DFT results

Task: estimate the r2SCAN+rVV10 result for HfZrTiTe5S (P1) (remark: doubtful: it includes the strain energy of another functional's geometry).
Answer: E_mix (ref. HfZrTiS₆ and HfZrTiTe₆, both P312) 11.19 meV/atom